DFT results

Q: What does r²SCAN+rVV10//rev-vdW-DF2 give for HI* dissociation into H* and I* on CH2CHCH2-covered Ru(0001) (CH2CHCH2 coverage 2.9 nm⁻²) (lateral cell area: 1.02 nm²) (remark: the same calculation in rev-vdW-DF2 missed its lab check on clean surfaces' barriers)?
A: The intrinsic activation energy of the surface step, from the adsorbed reactant is 0.24 eV and the E_TS − E(separately adsorbed products) is 2.83 eV.

Q: What does RPBE//rev-vdW-DF2 give for the reaction SiH3Cl* → SiH3* + Cl* on Si-terminated PtSi(011) (axes b < a < c) precovered with 5.1 F per nm² (lateral cell area: 1.58 nm²) (remark: the reactant is unbound in this method, so this means little)?
A: The intrinsic activation energy of the surface step, from the adsorbed reactant is 1.90 eV.

Task: estimate the optB88-vdW//rev-vdW-DF2 result for CH3OH* → CH3* + OH* on CO-precovered Mo(321) (9.0 CO/nm²) (lateral cell area: 1.11 nm²) (remark: the same calculation in rev-vdW-DF2 missed its lab check on clean surfaces' barriers; the layer has a lower arrangement that the search missed; the search may have missed a lower arrangement of the layer; the barrier may be too low, as DFT didn't follow the whole path).
Answer: intrinsic activation energy of the surface step, from the adsorbed reactant 1.51 eV and apparent activation barrier, referenced to the gas-phase reactant 0.28 eV

Q: What does optB88-vdW//rev-vdW-DF2 give for NH3(ads) → NH2(ads) + H(ads) on Rh(111) at a PF3 precoverage of 3.0 nm⁻² (lateral cell area: 1.01 nm²) (remark: the same calculation in rev-vdW-DF2 missed its lab check on clean surfaces' barriers)?
A: The intrinsic activation energy of the surface step, from the adsorbed reactant is 1.46 eV, the E_TS − E(separately adsorbed products) is 1.18 eV and the coverage-induced shift of the transition-state energy from its clean-surface value, both relative to the gas phase is -0.12 eV.